RPBE at r2SCAN's lattice run on AlN, Si_Al–Ge_Al pair, charge -2, Cs symmetry, local vibrational mode: the only one, mainly a stretch of N-Si finished: harmonic mode frequency ω (72-site supercell, Brillouin zone sampled at one point) = 1019 cm⁻¹
RPBE//rev-vdW-DF2 run on surface reaction SiF2CH3(a) → SiFCH3(a) + F(a) on the Si termination of HfSi(210) (unit cell axes b < c < a) finished: forward activation barrier from the adsorbed reactant = 0.19 eV
optB86b-vdW on r2SCAN geometries run on ZrC [Fm-3m], Au migration by the vacancy mechanism, on Zr's site, paired with a vacancy of Zr (remark: the same calculation in r2SCAN missed its lab check; an upper bound; a lower path may be missing) finished: E_a for diffusion at constant c_v = 2.10 eV
DD-PBE0 on HSE06 geometries run on wurtzite ZnO [P63mc], Ag on Zn's site next to F on O's site, charge +1, spin 1/2, about Cs symmetry, nucleus: Zn with 4 O at 1.95 to 1.99 Å, 3.06 Å from the atom with the most spin, mean of 2 alike finished: quadrupole coupling constant of ⁶⁷Zn = -8.45 MHz, spin density integrated over the atom's Voronoi cell = 0.005 electrons
r2SCAN+rVV10 run on clean GaP(110) surface, etch step (*P)2(*PCl)GaCl → the surface without it + GaCl(g) (GaCl leaving; once the site has reacted with 1 Cl2), 1.25 nm² cell finished: ZPE correction to the reaction energy with products fully separated = -0.07 eV
ωB97M-V//ωB97X-D3(BJ) run on the gas-phase dissociative ionization e⁻ + NbCl5(SMe2) → NbCl5 + Me2S⁺ + 2 e⁻ (remark: not checked against measurements) finished: 0 K thermochemical threshold energy = 9.43 eV
r²SCAN run on non-crystalline In–Ga–Zn oxide with [In]:[Ga]:[Zn] = 1:3:6, Zn atom (bonded to 5 O; 4.00 Å from the defect) at an O vacancy holding one H (charge -1; as H on metal; the missing O was bonded to 1 In, 1 Ga and 2 Zn; nearest metals Zn at 1.5 Å, Ga at 1.7 Å, Zn at 2.0 Å, In at 2.6 Å and Ga at 3.5 Å) (remark: not checked against measurements; a learned potential made the glass; metals trap two of the electrons, and in HSE06 such forms are almost never as stable as charge +1; without the cell's charged background, about 0.2 eV higher per unit of positive charge; with the core hole its sign may differ) finished: initial-state Zn 1s core-level binding energy shift relative to the Zn average in the defect-free film = 0.18 eV, initial-state zinc 1s core-electron binding energy minus that of the same atom without the defect = -0.10 eV
DD-PBE0 on HSE06 geometries run on α-quartz SiO2, Bi_Si, charge 0, spin 1/2, about C1 symmetry, nucleus: Si with 4 O at 1.59 to 1.63 Å, 1.62 Å from the atom with the most spin (remark: the isotropic part lacks core polarization) finished: isotropic hyperfine constant a(²⁹Si) = 11.3 MHz, anisotropic ²⁹Si hyperfine constant b (A∥ = a + 2b) = -1.26 MHz
r2SCAN+rVV10//rev-vdW-DF2 run on Ni(acac)2 adsorbed on Al/Ni-terminated NiAl(110) precovered with 1.2 acac per nm², 1.64 nm² cell, acac: acetylacetonate (remark: the same calculation in rev-vdW-DF2 missed its lab check on clean surfaces) finished: E_ads − E_ads(clean surface), positive if weaker = -0.05 eV
PBEsol run on bare Ir(111), band of the umbrella of CH3 bonded to C (one mode per cell) at the reacting site after the step Ru(EtCp)2 → C14H17Ru* + H* (Ru(EtCp)2 dissociates at a C-H bond of an ethyl's CH3), 1.0 nm² cell (remark: not checked against measurements; the product may have lower forms) finished: out-of-plane IR intensity per cell = 0.0 km/mol
r2SCAN+rVV10 run on bare monoclinic HfO2(-111), surface Hf atom (bonded to 6 O, and to C of the adsorbate; 1.4 Å below the adsorbate-free surface's top heavy atom) beside intact adsorbed Pt(MeCp)Me3, coverage 0.76 per nm² finished: d_min(Hf–O) = 2.06 Å, largest bond length d(Hf–O) = 2.14 Å, length of the Hf-C bond to the adsorbed species = 2.89 Å
TASK on r2SCAN geometries run on Cd-substituted GaAlAs2 (P-4m2, 12.5% of the Ga sublattice, dopant concentration 1.4×10²¹ cm⁻³), ordered alloy, periodic array of neutral dopants, at the undoped r2SCAN lattice, no spin-orbit coupling (remark: the same calculation in HSE06 missed its lab check) finished: calculated shift in bandgap energy from the undoped to the doped crystal (host-like band edges) = 0.018 eV
HSE06 ΔSCF on r2SCAN+rVV10 geometries run on F/a-Al2O3 at 7.2 F atoms nm⁻², C atom (bonded to O and 2 C; one of 2 alike) of intact adsorbed acetylacetone (enol), coverage 0.90 per nm² (remark: not checked against measurements; one small patch, and a learned potential made the glass; the surface is metastable, as it has a lower form; less sure, as electrons probably drifted into a level that the hole pulls down) finished: core-level C 1s binding-energy shift relative to C bonded to O and 2 C in gaseous Hacac, C-O 1.25 Å, C-C 1.43 to 1.50 Å = 1.14 eV
ωB97M-V/SMD//B3LYP-D4 run on H3O⁺-mediated Si–N hydrolysis in the SiN_x cluster model Si(NH2)3-NH2 in aqueous acid, 4 further explicit waters, etchant at 1 mol/L, associative path (remark: this method missed its lab check) finished: ΔE_elec of adduct IM4 relative to the isolated reactants = -177.1 kJ/mol, E_el(TS4, Si–N cleavage) − E_el(separated reactants) = -114.9 kJ/mol, E_el(product complex) − E_el(separated reactants) = -214.2 kJ/mol
r2SCAN+rVV10 run on Ta_3/1T-SnS2 (monolayer), lowest form found, including any reaction with the surface (remark: it reacts with the surface, and a lower structure may well be missing) finished: closest Ta···Ta contact within the cluster = 3.13 Å, shortest interatomic distance to S in the surface = 2.14 Å, cluster charge by Bader (QTAIM) partitioning = 5.51 e, cluster-projected net spin moment, Hirshfeld scheme = 0.6 Bohr magnetons, E_adh (vs. isolated cluster at its as-adsorbed geometry, positive if bound) = 21.97 eV
LAK ΔSCF on r2SCAN geometries run on amorphous In-Ga oxide (In:Ga = 1:1), O atom (neighbours In at 2.05 Å (which has 4 O), In at 2.28 Å (6 O), In at 2.29 Å (6 O), In at 2.56 Å (7 O); 3.61 Å from the defect) at an O vacancy holding two H (charge 0; as two H on metals; the missing O was bonded to 3 In and 1 Ga; nearest metals In at 1.9 Å, In at 2.1 Å, Ga at 2.4 Å, In at 2.5 Å and In at 3.9 Å) (remark: not checked against measurements; a learned potential made the glass) finished: O 1s XPS binding energy shift vs. the mean over O atoms in the defect-free film = -0.43 eV